Within LDA on r2SCAN+rVV10 geometries, a freestanding (001)-oriented HfO2 thin film 4 cation layers thick, cut from the ferroelectric orthorhombic Pca2_1 phase (top and bottom surfaces each with 2 adsorbed H2O per 26 Å² cell, polar direction c) (remark: the same calculation in r2SCAN+rVV10 missed its lab check; includes the effect of the field from its faces' net charge; it may have no barrier to the lower form; rough, as the bare film leaves this phase; only metastable) is found to have a ΔE_ads per H2O vs. the bare slab (exothermic if negative) of -1.936 eV.

Within r2SCAN-D4//ωB97X-D3(BJ), gaseous InMeF(dmp) (name: (3-dimethylaminopropyl)fluoro(methyl)indium) (remark: not checked against measurements; the ion is at best metastable; a dipole-bound anion wouldn't show in this basis) is found to have an EA_ad (rearranged anion structure) of -0.02 eV.